Computed values

Within GGA-PBEsol, Li2CoMnO4 (I-4m2) is found to have a D(E) averaged from about 0.2 eV below to about 0.2 eV above E_F of 0.260 states/eV per atom, a spin polarization near the Fermi level of 4.18 % and a maximum atom-resolved spin moment of 3.134 μB.
Within optB88-vdW, hcp hafnium is found to have a D(E) averaged from about 0.2 eV below to about 0.2 eV above E_F of 0.817 states/eV per atom.
ZrVSiGe (Pmm2) was studied in PW91, where its D(E) averaged from about 0.2 eV below to about 0.2 eV above E_F equals 0.853 states/eV per atom and its mean magnitude of the group velocity on the Fermi surface equals 3.056 10⁵ m/s.
Within GGA-PBEsol, Ru2FeNi (C2/m) (-2.4% biaxial strain in the (001) plane) is found to have a D(E) averaged from about 0.2 eV below to about 0.2 eV above E_F of 1.131 states/eV per atom, a mean magnitude of the group velocity on the Fermi surface of 3.533 10⁵ m/s, a spin polarization near the Fermi level of 1.46 %, a maximum atom-resolved spin moment of 1.915 μB and an average in-plane stress (tensile positive) of -12.07 GPa.
NaKCoF4 (I4mm) was studied in vdW-DF, where its D(E) averaged from about 0.2 eV below to about 0.2 eV above E_F equals 0.720 states/eV per atom, its spin polarization near the Fermi level equals -99.76 % and its maximum atom-resolved spin moment equals 2.669 μB.
CoIr2NiSi4 (Pm) ((001)-plane biaxial strain: -1.5%, cell clamped out of plane) was studied in GGA-PBE, where its D(E) averaged from about 0.2 eV below to about 0.2 eV above E_F equals 0.300 states/eV per atom, its strain energy equals 9.176 meV/atom and its average in-plane stress (tensile positive) equals -7.321 GPa.
ruthenium metal (Im-3m) was studied in AM05, where its D(E) averaged from about 0.2 eV below to about 0.2 eV above E_F equals 1.853 states/eV per atom, its mean magnitude of the group velocity on the Fermi surface equals 3.844 10⁵ m/s and its total energy relative to the hexagonal close-packed (A3) phase equals 665.4 meV/atom.
Within rSCAN, Sn2SeTe (P4/mmm) (in the unit cell of Ge2SeTe) is found to have a D(E) averaged from about 0.2 eV below to about 0.2 eV above E_F of 0.091 states/eV per atom.
Within LAK, RuCo3Si4 (R3) is found to have a D(E) averaged from about 0.2 eV below to about 0.2 eV above E_F of 0.286 states/eV per atom, a spin polarization near the Fermi level of -3.76 % and a maximum atom-resolved spin moment of 1.046 μB.
CuInTe2 (C2/m) was studied in GGA-PBEsol, where its D(E) averaged from about 0.2 eV below to about 0.2 eV above E_F equals 0.659 states/eV per atom and its mean magnitude of the group velocity on the Fermi surface equals 5.862 10⁵ m/s.
Within LAK, NiCu4 (C2/m) (ε_biax = -1.5% in the (001) plane) is found to have a D(E) averaged from about 0.2 eV below to about 0.2 eV above E_F of 0.440 states/eV per atom.
TiNbSiGe (Pmmm) (+3% uniaxial strain along [001]) was studied in GGA-PBE, where its D(E) averaged from about 0.2 eV below to about 0.2 eV above E_F equals 0.574 states/eV per atom.
A sheet of WNbSe4 was studied in GGA-PBEsol, where its D(E) averaged from about 0.2 eV below to about 0.2 eV above E_F equals 0.530 states/eV per atom.
Within AM05, VWN2 (Imm2) is found to have a D(E) averaged from about 0.2 eV below to about 0.2 eV above E_F of 0.491 states/eV per atom and a mean magnitude of the group velocity on the Fermi surface of 4.105 10⁵ m/s.
A15 Ti3Hg (Pm-3n) was studied in GGA-PBE, where its D(E) averaged from about 0.2 eV below to about 0.2 eV above E_F equals 0.882 states/eV per atom.
TiPtAl2 (Fm-3m) was studied in GGA-PBE, where its D(E) averaged from about 0.2 eV below to about 0.2 eV above E_F equals 0.675 states/eV per atom, its mean magnitude of the group velocity on the Fermi surface equals 2.920 10⁵ m/s, its spin polarization near the Fermi level equals 64.99 % and its maximum atom-resolved spin moment equals 1.329 μB.